Calculated properties

PbCO2Cl [C2/m, monoclinic], B_C defect, on 1 of 8 sublattice sites / PBEsol / net spin magnetisation per cell 1 Bohr magnetons / largest atomic spin magnetic moment 0.104 Bohr magnetons
Ca2CrPO7 [Cm, monoclinic], neutral V_O defect (site 1 of 5), calculated in a cell of 33 atoms / r2SCAN / net spin magnetisation per cell 5 Bohr magnetons
hexagonal gallium(II) sulfide, Hf_Ga defect, on 1 of 16 sublattice sites / r2SCAN+D3(BJ)-ATM / net spin magnetisation per cell 1 Bohr magnetons / largest atomic spin magnetic moment 0.267 Bohr magnetons
wolframite-type nickel molybdate, Rh_Ni defect, on 1 of 4 sublattice sites / BLYP (remark: not the ground state) / net spin magnetisation per cell 5 Bohr magnetons / largest atomic spin magnetic moment 1.389 Bohr magnetons
WMo2VTe8 [P-6m2], neutral Mo interstitial, 36-atom cell / HSE06 (remark: doubtful: the k-mesh, or the interpolation on it, may be too coarse) / net spin magnetisation per cell 0.500 Bohr magnetons / largest atomic spin magnetic moment 0.086 Bohr magnetons
MgCd2Zn3Te6 [Cm, monoclinic], neutral V_Cd defect (site 1 of 2), calculated in a cell of 36 atoms / r2SCAN0 (remark: doubtful) / net spin magnetisation per cell 2 Bohr magnetons
LaYAl2O6 [Imm2, orthorhombic], neutral V_Y defect, calculated in a cell of 40 atoms / r2SCAN / net spin magnetisation per cell 3 Bohr magnetons / largest atomic spin magnetic moment 0.411 Bohr magnetons
fergusonite LuNbO4 [C2/c], Mn substituting for Lu, 1 in 4 / r2SCAN / net spin magnetisation per cell 4 Bohr magnetons / largest atomic spin magnetic moment 3.484 Bohr magnetons
Sr2ZrMnO6 [Fm-3m, cubic], F_O defect, on 1 of 24 sublattice sites / HLE16 (remark: not the ground state) / net spin magnetisation per cell 13 Bohr magnetons / largest atomic spin magnetic moment 3.910 Bohr magnetons
Mn2GeS4 [I41/amd], As substituting for S, 1 in 16 / HSE06 / net spin magnetisation per cell 32.41 Bohr magnetons / largest atomic spin magnetic moment 3.965 Bohr magnetons
chalcopyrite magnesium silicon phosphide, Sc_Mg defect, on 1 of 16 sublattice sites / HSE06 (remark: doubtful) / net spin magnetisation per cell 1 Bohr magnetons
Rb2SnAs2 [Ibam, orthorhombic], Ga_Sn defect, 10% Ga doping / LDA (remark: doubtful: the moment doesn't fit the electron count, so bands are partly filled on this k-mesh) / net spin magnetisation per cell 0.583 Bohr magnetons / largest atomic spin magnetic moment 0.108 Bohr magnetons
Ca2NbN3 [Cmc2_1, orthorhombic], C_N defect (5-fold site), 8.33% C doping / r2SCAN+D3(BJ)-ATM / net spin magnetisation per cell 1 Bohr magnetons / largest atomic spin magnetic moment 0.472 Bohr magnetons
Ca3NSb [P6_3/mmc, hexagonal], Si_Sb defect, on 1 of 6 sublattice sites / HSE06 (remark: doubtful) / net spin magnetisation per cell 0.250 Bohr magnetons / largest atomic spin magnetic moment 0.027 Bohr magnetons
MnGa2SbO8 [Cmmm, orthorhombic], In_Ga defect, on 1 of 4 sublattice sites / HSE06 / net spin magnetisation per cell 4 Bohr magnetons / largest atomic spin magnetic moment 2.910 Bohr magnetons
α-cristobalite germanium dioxide [P4_12_12, tetragonal], In_Ge defect, on 1 of 8 sublattice sites / PBEsol+SOC / net spin magnetisation per cell 1 Bohr magnetons / largest atomic spin magnetic moment 0.392 Bohr magnetons / maximum magnitude of the site-projected orbital moment 0.003 Bohr magnetons
La2Ni2O5 [C2/c, monoclinic], S_O defect (4-fold site), on 1 of 20 sublattice sites / AM05 (remark: doubtful: the moment doesn't fit the electron count, so bands are partly filled on this k-mesh) / net spin magnetisation per cell 5.763 Bohr magnetons / largest atomic spin magnetic moment 1.121 Bohr magnetons
TaW3Se7Te [P3m1, trigonal], Mo_W defect (site 1 of 3), 8.33% Mo doping / r2SCAN+D3(BJ) (remark: doubtful) / net spin magnetisation per cell 3.352 Bohr magnetons / largest atomic spin magnetic moment 0.407 Bohr magnetons
alpha-copper(II) orthovanadate, W_V defect, on 1 of 4 sublattice sites / r2SCAN / net spin magnetisation per cell 5 Bohr magnetons / largest atomic spin magnetic moment 0.629 Bohr magnetons
CoSb2O3Br2, Cl_O defect (site 2 of 2) in a sheet, on 1 of 12 sublattice sites / PBEsol (remark: not the ground state) / net spin magnetisation per cell 11 Bohr magnetons / largest atomic spin magnetic moment 2.330 Bohr magnetons
ordered LiCl0.5Br0.5 [P-4m2, tetragonal], S_Br defect, on 1 of 8 sublattice sites / WC / net spin magnetisation per cell 1 Bohr magnetons / largest atomic spin magnetic moment 0.742 Bohr magnetons
ordered Ga0.75Al0.25N [Pmm2, orthorhombic], neutral V_Ga defect (site 1 of 2), calculated in a cell of 32 atoms / r2SCAN / net spin magnetisation per cell 3 Bohr magnetons / largest atomic spin magnetic moment 0.590 Bohr magnetons
InGa3P3As [Amm2], neutral As vacancy, 32-atom cell / PBEsol (remark: doubtful: the moment doesn't fit the electron count, so bands are partly filled on this k-mesh) / net spin magnetisation per cell 0.575 Bohr magnetons / largest atomic spin magnetic moment 0.052 Bohr magnetons
AgInSe2O8 [C2/m, monoclinic], N_O defect (site 2 of 3), on 1 of 32 sublattice sites / PBEsol / net spin magnetisation per cell 0.999 Bohr magnetons / largest atomic spin magnetic moment 0.283 Bohr magnetons